Simulation summary

Formula; Space group; Theory; Ratio of the second-largest to the largest principal plasma energy
Li2MgPb3; Cmmm; r²SCAN; 0.96